First-principles data

Within PET-OMATPES (a learned potential that was trained on r2SCAN), at its own relaxed structure and not DFT's, zinc-blende ZnSe [F-43m] is found to have a formation energy per atom of -0.86 eV/atom. Experiment gives it a formation enthalpy of -0.8245 eV/atom (298 K).